## Cu3Au2Ge [Cmmm, #65]
r2SCAN meta-GGA results
imaginary part of the dielectric constant due to interband transitions at 3 eV: 9.2
imaginary part of the dielectric constant due to interband transitions at 5 eV: 6.2

## Al4Si [I4/m, #87]
r2SCAN meta-GGA results
imaginary part of the dielectric constant due to interband transitions at 3 eV: 9.2
imaginary part of the dielectric constant due to interband transitions at 5 eV: 1.8

## YNi2P2 [P4/nmm, #129]
r2SCAN meta-GGA results
imaginary part of the dielectric constant due to interband transitions at 3 eV: 12
imaginary part of the dielectric constant due to interband transitions at 5 eV: 9.0

## Pt2Ag2B [P4/mbm, #127]
r2SCAN meta-GGA results
imaginary part of the dielectric constant due to interband transitions at 3 eV: 18
imaginary part of the dielectric constant due to interband transitions at 5 eV: 5.9

## YMg2Ru [Cmcm, #63]
r2SCAN meta-GGA results
imaginary part of the dielectric constant due to interband transitions at 3 eV: 13
imaginary part of the dielectric constant due to interband transitions at 5 eV: 4.7

## La2Cu4Ge3Si [P-4m2, #115]
r2SCAN meta-GGA results
imaginary part of the dielectric constant due to interband transitions at 0.5 eV: 62
imaginary part of the dielectric constant due to interband transitions at 0.75 eV: 42
imaginary part of the dielectric constant due to interband transitions at 1 eV: 23
imaginary part of the dielectric constant due to interband transitions at 1.25 eV: 18
imaginary part of the dielectric constant due to interband transitions at 1.5 eV: 14
imaginary part of the dielectric constant due to interband transitions at 2 eV: 18

## fcc Nd
r2SCAN meta-GGA results
imaginary part of the dielectric constant due to interband transitions at 3 eV: 12
imaginary part of the dielectric constant due to interband transitions at 5 eV: 2.1

## MnPdAu2 [P4/mmm]
r2SCAN meta-GGA results
imaginary part of the dielectric constant due to interband transitions at 3 eV: 13
imaginary part of the dielectric constant due to interband transitions at 5 eV: 5.2